Simulation summary

DFT (r2SCAN) predicts that Ca$_2$Pt$_2$Ge in Fdd2, orthorhombic has an average volume of calcium atoms by Bader partitioning of 14.0 Å3, an average volume of platinum atoms by Bader partitioning of 28.3 Å3 and an average volume of germanium atoms by Bader partitioning of 22.0 Å3.
DFT (r2SCAN) gives Co in P4$_1$32, cubic a Fermi-level density of states of 0.71 per eV per atom.
DFT (r2SCAN) gives BaPdPt$_2$Si$_2$ in P$\bar{3}$m1, trigonal a V$_{zz}$(Ba) of -13.9 ×10²¹ V/m², an electric field gradient asymmetry η at the barium nucleus of 0.00, an absolute value of the nuclear quadrupole coupling constant of barium of 79.4 MHz, a maximum barium nuclear quadrupole resonance (NQR) frequency of 39.7 MHz, a V$_{zz}$(Pd) of 1.77 ×10²¹ V/m² and an electric field gradient asymmetry η at the palladium nucleus of 0.00.
hybrid DFT (HSE06) gives GeNb(PO4)3 in R3c a computed smallest direct gap of 4.77 eV and a computed band gap in the presence of spin-orbit coupling of 4.75 eV.
r2SCAN+U gives Fr$_2$CoF$_6$ in Fm$\bar{3}$m, cubic an average partial charge on francium by Bader partitioning of 0.96 e, an average partial charge on cobalt by Bader partitioning of 1.99 e and an average partial charge on fluorine by Bader partitioning of -0.65 e.
DFT (r2SCAN) predicts that Fr$_3$LiIrO$_4$ in C2/c, monoclinic has a magnetization M of 0.0 μ_B/atom.
r2SCAN+U gives MnNbF6 in Fm-3m a mass density of 3.17 g/cm^3.
r2SCAN+U predicts that La$_3$Cr$_2$CmV$_2$O$_{12}$ in Pmm2, orthorhombic has an energy above hull (E$_{hull}$) of 44 meV atom⁻¹, a mass density of 7.46 g/cm^3, a total moment μ$_{tot}$ of 0.00 μB per formula unit and an E$_{form}$ (SOC) of -3.151 eV/atom.